Relaxed structures from a DFT study of interstitial Ge at the Frank partial of interstitial type in Si (Fd-3m)

They can include metastable forms and reference structures, such as a clean host or a free molecule. Learned potentials proposed many of the starting structures, and made any amorphous part.

The defect in the dipole's cell (GeSi624, charge +2), relaxed in r2SCAN:
625
Lattice="20.0514 -20.3168 -0.0005 20.2121 20.3168 -0.0013 0 0 15.3992" pbc="T T T"
Si 25.363 -12.412 0.026
Si 18.658 -9.755 0.023
Si 14.131 -9.14 0.011
Si 20.906 -9.015 0.043
Si 14.145 -6.753 0.048
Si 29.94 4.302 0.013
Si 25.581 6.814 0.036
Si 18.81 9.014 0.035
Si 25.59 9.205 0.002
Si 21.057 9.768 0.013
Si 14.338 12.384 0.019
Si 25.375 -10.07 0.063
Si 27.664 -9.556 0.105
Si 27.662 -7.178 0.123
Si 20.929 -6.664 0.08
Si 23.209 -5.986 0.099
Si 16.38 -5.89 0.07
Si 23.251 -3.609 0.136
Si 16.393 -3.513 0.119
Si 11.806 -2.807 0.122
Si 18.672 -2.739 0.127
Si 21.075 2.746 0.114
Si 27.94 2.832 0.078
Si 23.364 3.523 0.091
Si 16.471 3.595 0.137
Si 23.357 5.91 0.055
Si 16.513 5.97 0.097
Si 9.786 6.539 0.133
Si 18.793 6.662 0.074
Si 12.056 7.112 0.119
Si 12.051 9.49 0.103
Si 14.333 10.037 0.058
Si 29.948 -6.666 0.158
Si 29.966 -4.302 0.231
Si 25.539 -2.913 0.161
Si 18.73 -0.367 0.187
Si 21.008 0.372 0.181
Si 14.183 2.883 0.166
Si 9.768 4.143 0.18
Si 25.536 -0.487 0.268
Si 14.187 0.466 0.277
Si 11.922 -0.298 0.427
Si 27.812 0.243 0.405
Si 8.287 -1.336 1.469
Si 31.353 1.351 1.539
Si 5.999 -1.133 1.592
Si 33.648 1.162 1.592
Si 19.714 -19.147 1.743
Si 35.838 -1.952 1.747
Si 33.738 -1.104 1.691
Si 5.946 1.129 1.658
Si 3.833 1.954 1.737
Si 37.775 1.981 1.717
Si 22.057 18.352 1.724
Si 19.903 19.157 1.74
Si 17.572 -15.994 1.845
Si 6.378 -4.75 1.843
Si 8.5 -3.628 1.843
Si 33.314 4.801 1.849
Si 19.925 15.213 1.847
Si 22.118 16.012 1.829
Si 24.12 -16.065 1.874
Si 19.766 -15.205 1.862
Si 26.447 -13.265 1.95
Si 13.092 -13.186 1.876
Si 19.761 -12.873 1.902
Si 15.275 -12.219 1.894
Si 21.996 -12.15 1.924
Si 15.284 -9.862 1.93
Si 10.815 -9.542 1.901
Si 17.512 -9.013 1.95
Si 10.862 -7.167 1.894
Si 33.334 -4.753 1.901
Si 35.626 -4.257 1.871
Si 31.192 3.672 1.855
Si 6.368 4.728 1.905
Si 28.826 7.281 1.918
Si 22.206 9.028 1.941
Si 28.884 9.651 1.909
Si 24.428 9.9 1.923
Si 17.707 12.148 1.914
Si 24.43 12.257 1.886
Si 19.94 12.88 1.892
Si 26.609 13.243 1.868
Si 28.749 -10.468 2.032
Si 22.016 -9.815 1.964
Si 24.293 -9.197 1.987
Si 24.313 -6.834 2.02
Si 17.528 -6.653 1.99
Si 26.596 -6.227 2.044
Si 12.986 -6.017 1.975
Si 19.79 -5.884 2.007
Si 12.975 -3.585 2.038
Si 19.822 -3.521 2.048
Si 24.496 2.742 2.036
Si 19.913 3.523 2.038
Si 26.756 3.601 2.003
Si 19.937 5.887 2.001
Si 26.736 6.057 1.959
Si 13.126 6.182 2.045
Si 22.199 6.663 1.978
Si 15.405 6.811 2.019
Si 8.704 7.47 2.043
Si 15.422 9.175 1.984
Si 17.696 9.81 1.957
Si 10.976 10.387 2.041
Si 13.263 13.234 1.95
Si 31.021 -7.563 2.062
Si 26.629 -3.818 2.078
Si 28.91 -3.195 2.131
Si 22.11 -2.796 2.062
Si 15.237 -2.735 2.051
Si 22.141 -0.419 2.115
Si 17.585 0.418 2.118
Si 17.62 2.793 2.062
Si 10.804 3.141 2.138
Si 13.088 3.78 2.083
Si 15.317 -0.342 2.174
Si 24.409 0.342 2.163
Si 28.819 -0.746 2.422
Si 10.882 0.709 2.428
Si 8.822 -0.07 3.332
Si 30.843 0.068 3.376
Si 5.011 -1.914 3.538
Si 34.639 1.946 3.539
Si 32.525 -1.587 3.602
Si 2.85 -1.157 3.643
Si 36.791 1.173 3.647
Si 7.147 1.591 3.578
Si 20.736 -18.344 3.673
Si 36.83 -1.143 3.67
Si 2.824 1.156 3.661
Si 18.914 18.349 3.684
Si 20.837 -16.003 3.779
Si 23.055 -15.269 3.803
Si 16.473 -15.223 3.77
Si 23.084 -12.955 3.845
Si 16.439 -12.9 3.812
Si 18.652 -12.098 3.829
Si 11.964 -10.21 3.821
Si 7.57 -7.668 3.802
Si 9.71 -6.519 3.807
Si 5.17 -4.201 3.755
Si 9.729 -4.132 3.791
Si 32.253 -3.883 3.817
Si 7.448 3.873 3.826
Si 29.971 4.19 3.798
Si 34.515 4.239 3.76
Si 29.994 6.588 3.806
Si 32.13 7.742 3.799
Si 25.588 9.19 3.849
Si 27.735 10.288 3.829
Si 21.052 12.109 3.821
Si 16.623 12.945 3.841
Si 23.258 12.932 3.802
Si 16.642 15.261 3.797
Si 23.215 15.253 3.761
Si 18.857 16.006 3.773
Si 25.366 -12.406 3.874
Si 25.379 -10.063 3.909
Si 18.656 -9.757 3.87
Si 14.126 -9.152 3.856
Si 20.905 -9.015 3.89
Si 14.143 -6.762 3.894
Si 20.928 -6.664 3.928
Si 23.208 -5.983 3.947
Si 16.377 -5.896 3.918
Si 23.346 5.908 3.91
Si 16.514 5.969 3.947
Si 18.793 6.661 3.924
Si 25.577 6.79 3.883
Si 18.81 9.013 3.885
Si 21.056 9.766 3.862
Si 14.336 10.033 3.909
Si 14.345 12.379 3.874
Si 27.668 -9.545 3.95
Si 27.662 -7.162 3.964
Si 29.932 -6.593 3.977
Si 29.942 -4.19 4.021
Si 23.249 -3.607 3.984
Si 16.391 -3.518 3.967
Si 25.535 -2.903 4.008
Si 11.806 -2.808 3.972
Si 18.668 -2.742 3.975
Si 18.721 -0.37 4.035
Si 20.994 0.371 4.029
Si 21.059 2.744 3.971
Si 27.911 2.826 3.951
Si 14.186 2.882 4.017
Si 23.338 3.525 3.957
Si 16.476 3.594 3.988
Si 9.766 4.141 4.029
Si 9.786 6.536 3.981
Si 12.059 7.1 3.969
Si 12.057 9.473 3.953
Si 25.522 -0.478 4.118
Si 14.189 0.466 4.128
Si 11.924 -0.298 4.278
Si 27.78 0.288 4.262
Si 8.284 -1.334 5.317
Si 31.374 1.38 5.304
Si 5.995 -1.132 5.442
Si 33.659 1.157 5.446
Si 33.712 -1.11 5.534
Si 5.941 1.129 5.509
Si 19.732 -19.148 5.603
Si 35.82 -1.95 5.593
Si 3.827 1.952 5.588
Si 37.8 1.981 5.582
Si 22.066 18.351 5.587
Si 19.916 19.157 5.608
Si 24.119 -16.066 5.725
Si 17.569 -15.993 5.685
Si 19.763 -15.204 5.705
Si 13.093 -13.186 5.718
Si 19.761 -12.874 5.748
Si 15.275 -12.219 5.738
Si 10.815 -9.552 5.742
Si 10.863 -7.175 5.738
Si 6.374 -4.744 5.69
Si 33.328 -4.746 5.745
Si 35.623 -4.256 5.716
Si 8.498 -3.625 5.69
Si 31.198 3.678 5.696
Si 33.317 4.803 5.691
Si 28.846 7.238 5.738
Si 28.893 9.62 5.74
Si 24.427 12.263 5.729
Si 19.943 12.878 5.745
Si 26.604 13.251 5.714
Si 19.93 15.211 5.703
Si 22.123 16.01 5.684
Si 26.446 -13.266 5.797
Si 21.995 -12.151 5.771
Si 15.283 -9.863 5.777
Si 22.014 -9.817 5.811
Si 24.291 -9.2 5.834
Si 17.51 -9.015 5.797
Si 17.525 -6.655 5.838
Si 12.987 -6.021 5.822
Si 6.367 4.727 5.754
Si 26.735 6.055 5.814
Si 22.196 6.664 5.833
Si 22.204 9.03 5.792
Si 15.423 9.174 5.836
Si 17.697 9.808 5.81
Si 24.422 9.907 5.762
Si 17.71 12.144 5.77
Si 13.259 13.239 5.794
Si 28.747 -10.47 5.876
Si 31.014 -7.556 5.867
Si 24.309 -6.837 5.867
Si 26.591 -6.23 5.889
Si 19.786 -5.887 5.855
Si 26.623 -3.823 5.92
Si 12.976 -3.588 5.886
Si 19.817 -3.524 5.896
Si 22.103 -2.8 5.91
Si 15.238 -2.736 5.9
Si 24.489 2.738 5.893
Si 17.621 2.792 5.918
Si 19.913 3.523 5.898
Si 26.748 3.602 5.872
Si 13.088 3.78 5.934
Si 19.935 5.887 5.854
Si 13.126 6.18 5.898
Si 15.405 6.81 5.87
Si 8.704 7.469 5.89
Si 10.972 10.391 5.868
Si 28.902 -3.185 5.97
Si 22.121 -0.422 5.961
Si 15.32 -0.343 6.026
Si 24.377 0.337 6.006
Si 17.59 0.417 5.973
Si 10.803 3.141 5.987
Si 28.8 -0.732 6.26
Si 10.882 0.709 6.277
Si 30.838 0.111 7.142
Si 8.822 -0.071 7.18
Si 5.018 -1.916 7.393
Si 32.486 -1.577 7.443
Si 7.147 1.591 7.426
Si 34.642 1.951 7.389
Si 20.737 -18.345 7.537
Si 2.859 -1.156 7.501
Si 36.802 -1.144 7.524
Si 2.826 1.157 7.518
Si 36.79 1.172 7.498
Si 18.894 18.351 7.538
Si 20.827 -16.004 7.629
Si 16.483 -15.22 7.614
Si 7.573 -7.666 7.639
Si 9.712 -6.516 7.649
Si 5.173 -4.204 7.608
Si 9.73 -4.13 7.637
Si 29.984 4.197 7.648
Si 34.529 4.247 7.6
Si 30.002 6.594 7.65
Si 32.137 7.749 7.642
Si 23.219 15.248 7.615
Si 16.636 15.265 7.646
Si 18.853 16.006 7.623
Si 23.048 -15.272 7.652
Si 23.078 -12.96 7.694
Si 16.444 -12.898 7.656
Si 25.361 -12.415 7.722
Si 18.654 -12.098 7.675
Si 11.966 -10.204 7.667
Si 18.655 -9.759 7.717
Si 14.129 -9.149 7.703
Si 20.902 -9.02 7.738
Si 14.144 -6.759 7.743
Si 32.241 -3.884 7.66
Si 7.449 3.874 7.676
Si 25.571 6.831 7.716
Si 18.81 9.014 7.738
Si 25.584 9.217 7.686
Si 21.056 9.768 7.715
Si 27.742 10.291 7.656
Si 21.054 12.11 7.675
Si 14.338 12.383 7.721
Si 16.617 12.948 7.691
Si 23.263 12.927 7.655
Si 25.37 -10.074 7.756
Si 27.66 -9.561 7.796
Si 27.65 -7.185 7.806
Si 20.921 -6.67 7.776
Si 29.932 -6.655 7.794
Si 23.198 -5.997 7.795
Si 16.379 -5.894 7.767
Si 29.943 -4.287 7.806
Si 23.235 -3.621 7.831
Si 16.393 -3.516 7.818
Si 11.807 -2.806 7.82
Si 18.672 -2.741 7.827
Si 21.073 2.745 7.83
Si 27.923 2.815 7.804
Si 23.36 3.526 7.823
Si 16.472 3.594 7.838
Si 23.353 5.913 7.763
Si 16.513 5.969 7.798
Si 9.785 6.539 7.831
Si 18.792 6.662 7.777
Si 12.056 7.112 7.817
Si 12.05 9.491 7.797
Si 14.333 10.037 7.758
Si 25.519 -2.935 7.854
Si 25.475 -0.508 7.948
Si 18.731 -0.369 7.892
Si 21.011 0.371 7.893
Si 14.183 2.882 7.867
Si 9.767 4.143 7.878
Si 14.188 0.466 7.978
Si 11.923 -0.298 8.126
Si 27.707 0.231 8.094
Si 31.375 1.419 9.08
Si 8.291 -1.337 9.168
Si 6.004 -1.133 9.294
Si 33.648 1.16 9.283
Si 35.778 -1.941 9.449
Si 33.659 -1.104 9.391
Si 5.948 1.129 9.36
Si 3.835 1.953 9.44
Si 37.775 1.98 9.446
Si 22.06 18.351 9.435
Si 19.714 -19.146 9.46
Si 17.556 -15.994 9.541
Si 6.38 -4.753 9.541
Si 8.502 -3.629 9.54
Si 33.343 4.826 9.527
Si 22.12 16.01 9.534
Si 19.907 19.158 9.456
Si 24.118 -16.064 9.574
Si 19.753 -15.21 9.558
Si 26.445 -13.264 9.648
Si 13.109 -13.163 9.56
Si 19.75 -12.88 9.6
Si 15.289 -12.208 9.584
Si 21.985 -12.165 9.621
Si 15.289 -9.852 9.625
Si 10.821 -9.534 9.586
Si 17.516 -9.01 9.646
Si 10.863 -7.162 9.584
Si 33.318 -4.742 9.59
Si 35.613 -4.251 9.565
Si 31.231 3.719 9.551
Si 6.367 4.728 9.604
Si 26.735 6.122 9.635
Si 28.861 7.284 9.574
Si 22.207 9.031 9.642
Si 28.891 9.651 9.578
Si 24.43 9.901 9.618
Si 17.706 12.149 9.62
Si 24.433 12.257 9.583
Si 19.94 12.88 9.596
Si 13.252 13.242 9.643
Si 26.613 13.239 9.563
Si 19.926 15.213 9.553
Si 28.745 -10.468 9.727
Si 21.998 -9.834 9.661
Si 24.273 -9.229 9.684
Si 31.006 -7.544 9.728
Si 24.278 -6.877 9.716
Si 17.53 -6.649 9.688
Si 26.555 -6.295 9.737
Si 12.99 -6.013 9.67
Si 19.791 -5.885 9.706
Si 12.976 -3.584 9.735
Si 19.824 -3.52 9.747
Si 28.867 -3.419 9.738
Si 15.24 -2.733 9.75
Si 19.908 3.524 9.745
Si 26.779 3.706 9.669
Si 19.936 5.888 9.704
Si 13.123 6.186 9.745
Si 22.198 6.668 9.682
Si 15.404 6.812 9.719
Si 8.703 7.47 9.741
Si 15.42 9.176 9.685
Si 17.694 9.811 9.66
Si 10.968 10.4 9.724
Si 26.571 -3.914 9.761
Si 22.113 -2.801 9.765
Si 22.158 -0.417 9.828
Si 17.588 0.418 9.822
Si 24.536 2.748 9.76
Si 17.618 2.793 9.766
Si 10.803 3.143 9.837
Si 13.086 3.783 9.782
Si 28.692 -1.081 9.92
Si 15.319 -0.342 9.875
Si 24.437 0.333 9.882
Si 10.883 0.709 10.126
Si 30.633 -0.086 10.628
Si 8.825 -0.073 11.032
Si 5.02 -1.919 11.24
Si 34.58 1.96 11.246
Si 32.396 -1.562 11.292
Si 2.862 -1.158 11.346
Si 7.152 1.591 11.277
Si 20.74 -18.345 11.382
Si 36.791 -1.137 11.365
Si 2.829 1.156 11.365
Si 36.742 1.18 11.358
Si 18.884 18.355 11.384
Si 20.828 -16.003 11.478
Si 23.049 -15.271 11.502
Si 16.467 -15.221 11.472
Si 23.077 -12.959 11.545
Si 16.434 -12.896 11.513
Si 18.647 -12.102 11.529
Si 11.997 -10.134 11.517
Si 7.577 -7.675 11.495
Si 9.715 -6.522 11.503
Si 5.176 -4.207 11.456
Si 9.731 -4.134 11.489
Si 32.227 -3.881 11.504
Si 7.448 3.875 11.526
Si 34.503 4.258 11.464
Si 30.159 4.494 11.516
Si 30.087 6.801 11.498
Si 32.212 7.85 11.494
Si 25.592 9.201 11.547
Si 27.748 10.28 11.515
Si 21.054 12.111 11.523
Si 23.264 12.927 11.504
Si 16.613 12.954 11.541
Si 23.219 15.248 11.464
Si 16.627 15.273 11.497
Si 18.845 16.01 11.472
Si 25.361 -12.414 11.574
Si 25.37 -10.074 11.61
Si 18.649 -9.762 11.57
Si 14.154 -9.112 11.555
Si 20.895 -9.029 11.59
Si 14.156 -6.734 11.593
Si 20.913 -6.682 11.629
Si 23.189 -6.021 11.649
Si 16.389 -5.881 11.618
Si 28.12 3.339 11.581
Si 23.354 5.915 11.609
Si 16.513 5.97 11.647
Si 18.792 6.663 11.625
Si 25.582 6.809 11.58
Si 18.81 9.015 11.586
Si 12.049 9.491 11.648
Si 21.057 9.769 11.564
Si 14.332 10.038 11.607
Si 14.336 12.385 11.569
Si 27.661 -9.562 11.652
Si 27.649 -7.184 11.665
Si 29.927 -6.635 11.673
Si 29.927 -4.256 11.705
Si 23.224 -3.654 11.685
Si 16.399 -3.507 11.668
Si 25.505 -2.991 11.707
Si 11.807 -2.808 11.671
Si 18.677 -2.735 11.677
Si 18.73 -0.366 11.738
Si 21.008 0.374 11.736
Si 21.067 2.747 11.671
Si 14.182 2.884 11.716
Si 23.349 3.531 11.656
Si 16.471 3.595 11.687
Si 9.766 4.144 11.728
Si 9.784 6.54 11.681
Si 12.055 7.112 11.667
Si 25.504 -0.587 11.842
Si 14.188 0.467 11.828
Si 29.298 1.354 11.917
Si 27.842 -0.433 12.047
Si 11.923 -0.298 11.977
Si 8.291 -1.338 13.018
Si 6.003 -1.134 13.142
Si 33.511 1.182 13.108
Si 33.61 -1.083 13.212
Si 5.948 1.128 13.209
Si 19.717 -19.147 13.301
Si 35.742 -1.919 13.275
Si 3.836 1.954 13.287
Si 37.779 1.98 13.282
Si 22.063 18.35 13.279
Si 19.912 19.158 13.296
Si 24.119 -16.064 13.424
Si 17.559 -15.994 13.389
Si 19.755 -15.207 13.407
Si 13.126 -13.103 13.435
Si 15.305 -12.179 13.448
Si 10.823 -9.537 13.446
Si 10.864 -7.164 13.442
Si 6.38 -4.754 13.39
Si 33.311 -4.743 13.437
Si 35.6 -4.235 13.412
Si 8.502 -3.63 13.391
Ge 31.197 1.628 13.365
Si 33.391 4.904 13.425
Si 28.861 7.28 13.444
Si 24.433 12.256 13.433
Si 19.94 12.881 13.443
Si 26.613 13.239 13.414
Si 19.925 15.214 13.399
Si 22.12 16.009 13.382
Si 26.446 -13.265 13.499
Si 19.753 -12.876 13.451
Si 21.989 -12.157 13.473
Si 15.298 -9.83 13.482
Si 22.007 -9.824 13.513
Si 24.285 -9.213 13.538
Si 17.523 -8.999 13.501
Si 17.533 -6.641 13.541
Si 12.99 -6.014 13.523
Si 26.798 3.659 13.548
Si 31.241 3.961 13.521
Si 6.367 4.728 13.455
Si 26.745 6.093 13.515
Si 22.199 6.667 13.53
Si 22.208 9.031 13.491
Si 15.42 9.176 13.534
Si 28.892 9.649 13.45
Si 17.695 9.811 13.508
Si 24.431 9.9 13.47
Si 17.706 12.148 13.466
Si 13.252 13.241 13.492
Si 28.746 -10.47 13.581
Si 31.008 -7.549 13.589
Si 24.301 -6.855 13.573
Si 26.585 -6.26 13.598
Si 19.793 -5.88 13.559
Si 26.614 -3.862 13.636
Si 12.977 -3.584 13.587
Si 19.826 -3.517 13.599
Si 22.114 -2.799 13.612
Si 15.24 -2.733 13.6
Si 24.535 2.745 13.562
Si 17.619 2.794 13.614
Si 19.91 3.524 13.592
Si 13.086 3.783 13.632
Si 19.937 5.888 13.552
Si 13.123 6.186 13.596
Si 15.404 6.813 13.569
Si 8.704 7.469 13.593
Si 10.969 10.396 13.579
Si 28.931 -3.384 13.75
Si 22.15 -0.416 13.663
Si 15.319 -0.341 13.725
Si 24.423 0.339 13.716
Si 17.588 0.419 13.67
Si 10.803 3.143 13.687
Si 10.882 0.709 13.976
Si 28.866 -1.045 14.114
Si 8.823 -0.073 14.882
Si 30.818 0.006 15.034
Si 34.574 1.951 15.049
Si 5.019 -1.919 15.088
Si 7.151 1.591 15.127
Si 20.74 -18.344 15.226
Si 32.525 -1.602 15.187
Si 2.86 -1.157 15.192
Si 36.786 -1.139 15.195
Si 2.828 1.156 15.212
Si 36.739 1.179 15.183
Si 18.882 18.355 15.217
Si 20.829 -16.003 15.327
Si 16.489 -15.22 15.33
Si 5.175 -4.207 15.305
Si 9.73 -4.132 15.341
Si 34.536 4.246 15.329
Si 23.219 15.247 15.312
Si 16.627 15.273 15.337
Si 18.845 16.011 15.317
Si 23.049 -15.27 15.352
Si 23.079 -12.957 15.395
Si 16.444 -12.895 15.368
Si 18.656 -12.096 15.382
Si 11.967 -10.187 15.378
Si 7.574 -7.668 15.35
Si 9.713 -6.519 15.357
Si 32.253 -3.903 15.376
Si 7.449 3.874 15.376
Si 29.978 6.67 15.394
Si 32.137 7.772 15.362
Si 27.743 10.289 15.375
Si 21.054 12.11 15.371
Si 23.264 12.926 15.354
Si 16.615 12.954 15.385
